Formula & Space group & Case & expt. & Theory & Result \\
\hline
ZrSn₂S₄Se₂ & Cm, monoclinic & - & - & r2SCAN+rVV10 & computed band-gap energy 0.73 eV \\
silicon(IV) oxide (SiO₂) & Ibam, orthorhombic & -3.6% (010) biaxial strain, out-of-plane dimension fixed & unstrained SiO2 (amorphous): electronic permittivity 2.25; unstrained SiO2 (quartz, P3121): refractive index 1.553 (at 589.3 nm, 293 K) & PBEsol & minimum optical phonon frequency ω_min at the Γ point (imaginary modes negative) -82.88 cm^-1; mean clamped-ion dielectric constant 2.525; directionally averaged long-wavelength refractive index 1.589 \\